TiAs₂O₆H₂ [P3̄] / HSE06+D3(BJ) / theoretical band gap 4.55 eV
hafnium vanadium oxide (HfVO₄) [I4₁md] / PBEsol+DMFT / theoretical band gap 0.00 eV
Ge₃C [P3m1], ε_biax = -2.4% in the (101̄0) plane / HSE06 / theoretical band gap 0.00 eV
SnCaAu₂Se₂Te₂ [C2] / HSE06 (remark: doubtful: the cells may differ in a second way, such as a distortion that only some of them made, so their differences needn't come from the stated change) / theoretical band gap 2.00 eV
SnPt2S4Se2 [P3m1], -3% uniaxial strain along [1-100] / MVS / theoretical band gap 1.03 eV
barium strontium bismuth sulfide (BaSrBi₂S₅) [Cm] / TASK / theoretical band gap 2.15 eV
strontium magnesium selenide (SrMgSe₂) [R3̄m], ε_biax = +0.5% in the (0001) plane / PBEsol0 / theoretical band gap 3.67 eV
alpha-germanium telluride, ε_biax = +0.5% in the (0001) plane / HSE06 / theoretical band gap 0.81 eV [experiment: unstrained GeTe (R3m): optical gap = 0.8 eV (crystalline, approximate absorption edge, probably Burstein-shifted above the true gap)]